Computed values

Compound  Space group  Case  Theory  Median mean free path Λ of thermal energy carriers [nm]  Median phonon group velocity (heat-carrying modes) [km s⁻¹]  Median lifetime of heat-carrying phonons [ps]
Ni4Ge3Si  P21/m  at 600 K  DFT (r2SCAN)  12  3.0  3.7